Simulation summary

- Zn₂SnGeO₆ (R3), (0001) in-plane biaxial strain of +1.2%: LDA strain normal to the (0001) plane -1.030 %